Simulation summary

PBE0-D3(BJ)//ωB97X-D3(BJ) run on gas-phase ion-pair formation e⁻ + Ru(C2Me2)(CO)4 → Ru(C2Me2)(CO)3⁻ + CO⁺ + e⁻, C2Me2: 2-butyne (remark: not checked against measurements) finished: 0 K thermochemical threshold energy = 13.64 eV
CCSD(T)//ωB97X-D3(BJ) run on gas-phase electron-impact dissociative ionization e + ClCO → CCl⁺ + O + 2e (remark: not checked against measurements) finished: 0 K thermochemical threshold energy = 15.93 eV
B2GP-PLYP-D3(BJ)//ωB97X-D3(BJ) run on gas-phase dissociative electron attachment e⁻ + 1,4-C6H4F2 → C6H4F⁻ (SMILES Fc1cc[c]cc1) + F, parent molecule: 1,4-difluorobenzene (remark: not checked against measurements) finished: 0 K thermochemical threshold energy = 4.11 eV
CCSD(T)//ωB97X-D3(BJ) run on gas-phase dissociative ionization e⁻ + GeH2(OMe2) → GeH2⁺ (as loosely held pieces) + Me2O + 2 e⁻ (remark: not checked against measurements) finished: 0 K thermochemical threshold energy = 9.58 eV
r2SCAN-D4//ωB97X-D3(BJ) run on gas-phase reaction e + TaCl2Br3 → TaClBr3 + Cl⁺ + 2e (remark: not checked against measurements) finished: 0 K thermochemical threshold energy = 16.72 eV
CCSD(T)//ωB97X-D3(BJ) run on the gas-phase dissociative electron attachment e⁻ + SbH2(iPr) → SbH2⁻ + iPr (remark: not checked against measurements) finished: 0 K thermochemical threshold energy = 0.80 eV
r2SCAN-D4//ωB97X-D3(BJ) run on gas-phase dissociative ionization e⁻ + SnHMe3 → SnHMe2 + CH3⁺ + 2 e⁻ (remark: not checked against measurements) finished: 0 K thermochemical threshold energy = 12.83 eV
ωB97M-V//ωB97X-D3(BJ) run on electron-impact ion-pair formation from gas-phase Te(SiH3)2 producing Te(SiH3)⁻ and SiH3⁺ (remark: not checked against measurements) finished: 0 K thermochemical threshold energy = 8.33 eV
ωB97M-V//ωB97X-D3(BJ) run on dissociative electron attachment to gas-phase Pd(PF3)2 forming PF3⁻ and Pd(PF3) (remark: not checked against measurements) finished: 0 K thermochemical threshold energy = 1.53 eV
CCSD(T)//ωB97X-D3(BJ) run on gas-phase reaction e + MoHF3 → MoHF2 + F⁺ + 2e (remark: not checked against measurements) finished: 0 K thermochemical threshold energy = 22.50 eV
B2GP-PLYP-D3(BJ)//ωB97X-D3(BJ) run on gas-phase reaction e + IrOI → IrO + I⁺ + 2e (remark: not checked against measurements; includes a large, rough spin-orbit shift; a ground state's spin is unsure) finished: 0 K thermochemical threshold energy = 13.16 eV
r2SCAN-D4//ωB97X-D3(BJ) run on gas-phase dissociative ionization e⁻ + Rh(MeCp)(C2H4) → Rh(C2H4) + MeCp⁺ + 2 e⁻ (remark: not checked against measurements; a ground state's spin is unsure) finished: 0 K thermochemical threshold energy = 11.12 eV
PBE0-D3(BJ)//ωB97X-D3(BJ) run on gas-phase negative ion formation via e⁻ + SbO2Br → SbOBr⁻ + O (remark: not checked against measurements) finished: 0 K thermochemical threshold energy = 0.09 eV
PBE0-D3(BJ)//ωB97X-D3(BJ) run on gas-phase dissociative electron attachment e⁻ + CNMe → CN⁻ + CH3, parent molecule: methyl isocyanide (remark: not checked against measurements) finished: 0 K thermochemical threshold energy = 0.47 eV
r2SCAN-D4//ωB97X-D3(BJ) run on gas-phase dissociative ionization e⁻ + BCl2(OiPr) → BCl(OiPr) + Cl⁺ + 2 e⁻ (remark: not checked against measurements) finished: 0 K thermochemical threshold energy = 18.04 eV
r2SCAN-D4//ωB97X-D3(BJ) run on gas-phase dissociative electron attachment e⁻ + SnMe3(NEt2) → SnMe2(NEt2)⁻ + CH3 (remark: not checked against measurements) finished: 0 K thermochemical threshold energy = 0.87 eV